Calculations on CoAl₃ [P4/mmm, tetragonal] (+2.4% biaxial strain parallel to (001), zero out-of-plane strain) with MEAM (force field) yield a lowest zone-centre optic mode frequency (negative when imaginary) of 117.5 1/cm.
With DFT (PBEsol), we obtain for Al2CTe [R3m] (-3% uniaxial strain along [1-100]) a unit-cell parameter c of 20.14 Å, a ρ of 4.323 g/cm^3, an average distance from each atom to its closest neighbor of 2.130 Å, a minimum distance from Al to its nearest neighbors of 1.933 Å, a longest Al bond length in the first coordination shell of 2.093 Å and an avg. transverse strain ε_T of 0.575 %.
With DFT (PBEsol), we obtain for Na₂CaSnO₄ [C2/m, monoclinic] (ε_biax = -0.8% in the (010) plane) an a-axis length of 11.04 Å, a lattice parameter b of 3.268 Å, a unit-cell parameter c of 5.679 Å, a ρ of 4.426 g/cm^3, an average distance from each atom to its closest neighbor of 2.192 Å and a minimum distance from O to its nearest neighbors of 2.064 Å.
With PBE+D3(BJ), we obtain for Sr₃Fe₂O₅Cl₂ [I4/mmm, tetragonal] (in the unit cell of Sr₃Fe₂O₅Br₂) a net magnetization of 0.65 μB/atom.